r2SCAN run on Ag substituting for Al at the Σ3 (112)[11̄0] symmetric tilt grain boundary in NiAl with the CsCl structure, segregation site: most open Al, boundary area per solute atom = 0.80 nm² (remark: not checked against measurements) finished: segregation energy from a substitutional site in bulk NiAl (negative if bound) = -0.14 eV